Computed values

compound	system	theory	remark	total electron-impact ionization cross section at 10 eV [Å²]	total electron-impact ionization cross section at 12 eV [Å²]	total electron-impact ionization cross section at 15 eV [Å²]	total electron-impact ionization cross section at 20 eV [Å²]	total electron-impact ionization cross section at 30 eV [Å²]	total electron-impact ionization cross section at 50 eV [Å²]
gaseous Ga(NHMe)3	name: tris(methylamido)gallium	binary-encounter-Bethe (BEB) theory on Hartree-Fock orbitals with an ωB97M-V threshold	not checked against measurements	0.596	1.44	2.99	6.78	12.5	17.4
gaseous SnH2I	name: dihydridoiodotin	binary-encounter-Bethe (BEB) theory on Hartree-Fock orbitals with an ωB97M-V threshold	not checked against measurements	0.293	1.33	3.43	6.16	9.12	10.5
gaseous Si(nPr)(OMe)3	name: trimethoxy(propyl)silane	binary-encounter-Bethe (BEB) theory on Hartree-Fock orbitals with an ωB97M-V threshold	not checked against measurements	0.00681	0.236	1.73	6.16	13.8	20.7
gaseous LaH(NHMe)2	name: hydridobis(methylamido)lanthanum	binary-encounter-Bethe (BEB) theory on Hartree-Fock orbitals with an ωB97M-V threshold	not checked against measurements; Hartree-Fock's electronic state may differ from DFT's	0.919	2.21	4.25	7.82	12.5	16.3
gaseous AuCl(CNMe)	name: chloro(methyl isocyanide)gold	binary-encounter-Bethe (BEB) theory on Hartree-Fock orbitals with an ωB97M-V threshold	not checked against measurements; Hartree-Fock's electronic state may differ from DFT's	0.206	1.03	2.69	5.77	10.3	14.2
gaseous TeCl(NCO)	name: chloro(isocyanato)tellurium	binary-encounter-Bethe (BEB) theory on Hartree-Fock orbitals with an ωB97M-V threshold	not checked against measurements	0.290	0.761	1.89	4.26	7.78	10.7
gaseous InMe2(OtBu)	name: (tert-butoxo)dimethylindium	binary-encounter-Bethe (BEB) theory on Hartree-Fock orbitals with an ωB97M-V threshold	not checked against measurements	0.181	0.743	2.35	7.15	14.1	20.4
gaseous HfH(vinyl)3	name: hydridotrivinylhafnium	binary-encounter-Bethe (BEB) theory on Hartree-Fock orbitals with an ωB97M-V threshold	not checked against measurements; Hartree-Fock's electronic state may differ from DFT's	0.0531	1.19	3.75	7.93	13.9	18.4
gaseous MoI4	name: molybdenum tetraiodide	binary-encounter-Bethe (BEB) theory on Hartree-Fock orbitals with an ωB97M-V threshold	not checked against measurements; its ionization threshold is unsure; Hartree-Fock's electronic state may differ from DFT's	0.462	2.25	6.94	13.4	20.3	24.2
gaseous LuOCl	name: chlorooxolutetium	binary-encounter-Bethe (BEB) theory on Hartree-Fock orbitals with an ωB97M-V threshold	not checked against measurements; Hartree-Fock's electronic state may differ from DFT's	0.0888	0.534	2.06	4.20	6.75	8.89
gaseous Y(SiH3)3	name: tris(silyl)yttrium	binary-encounter-Bethe (BEB) theory on Hartree-Fock orbitals with an ωB97M-V threshold	not checked against measurements; Hartree-Fock's electronic state may differ from DFT's	0.850	2.34	5.76	10.7	16.5	19.4
gaseous TaF2Cl2	name: dichlorodifluorotantalum	binary-encounter-Bethe (BEB) theory on Hartree-Fock orbitals with an ωB97M-V threshold	not checked against measurements; Hartree-Fock's electronic state may differ from DFT's	0.139	0.302	0.930	3.16	6.82	10.1
gaseous MoCl4(PMe3)	name: tetrachloro(trimethylphosphine)molybdenum	binary-encounter-Bethe (BEB) theory on Hartree-Fock orbitals with an ωB97M-V threshold	not checked against measurements; Hartree-Fock's electronic state may differ from DFT's	0.384	1.03	3.52	9.99	19.1	26.5
gaseous BiCl	name: bismuth monochloride	binary-encounter-Bethe (BEB) theory on Hartree-Fock orbitals with an ωB97M-V threshold	not checked against measurements	0.643	1.30	2.86	4.94	7.23	8.50
gaseous SiH3(NMe2)	name: (dimethylamino)silane	binary-encounter-Bethe (BEB) theory on Hartree-Fock orbitals with an ωB97M-V threshold	not checked against measurements	0.247	0.584	1.58	4.19	8.19	11.3
gaseous Si(NH2)2	name: diamidosilicon	binary-encounter-Bethe (BEB) theory on Hartree-Fock orbitals with an ωB97M-V threshold	not checked against measurements	0.297	0.921	2.04	3.77	6.27	8.18
gaseous AlCl2(dmae)	name: dichloro(2-dimethylaminoethoxo)aluminium	binary-encounter-Bethe (BEB) theory on Hartree-Fock orbitals with an ωB97M-V threshold	not checked against measurements	0.00478	0.272	2.10	6.55	13.6	19.8
gaseous CH2Br	name: bromomethyl radical	binary-encounter-Bethe (BEB) theory on Hartree-Fock orbitals with an ωB97M-V threshold	not checked against measurements	0.137	0.461	1.35	2.93	4.99	6.53
gaseous Hf(vinyl)(OMe)3	name: trimethoxo(vinyl)hafnium	binary-encounter-Bethe (BEB) theory on Hartree-Fock orbitals with an ωB97M-V threshold	not checked against measurements; Hartree-Fock's electronic state may differ from DFT's	0.121	0.679	2.64	6.78	13.6	19.6
gaseous Si(SiCl3)Cl	name: chloro(trichlorosilyl)silicon	binary-encounter-Bethe (BEB) theory on Hartree-Fock orbitals with an ωB97M-V threshold	not checked against measurements	0.263	0.754	2.51	6.93	12.8	17.2
gaseous SiEtCl2	name: dichloro(ethyl)silicon	binary-encounter-Bethe (BEB) theory on Hartree-Fock orbitals with an ωB97M-V threshold	not checked against measurements	0.251	0.510	1.78	5.20	9.97	13.8
gaseous TiOCl	name: chlorooxotitanium	binary-encounter-Bethe (BEB) theory on Hartree-Fock orbitals with an ωB97M-V threshold	not checked against measurements; its ionization threshold is unsure; Hartree-Fock's electronic state may differ from DFT's	0.0771	0.222	1.35	3.30	5.70	7.69
gaseous RhMe3	name: trimethylrhodium	binary-encounter-Bethe (BEB) theory on Hartree-Fock orbitals with an ωB97M-V threshold	not checked against measurements; Hartree-Fock's electronic state may differ from DFT's	0.395	1.02	2.69	6.22	10.9	14.7
gaseous ScH2(OH)	name: dihydrido(hydroxo)scandium	binary-encounter-Bethe (BEB) theory on Hartree-Fock orbitals with an ωB97M-V threshold	not checked against measurements; Hartree-Fock's electronic state may differ from DFT's	0.0577	0.563	1.61	3.20	5.08	6.31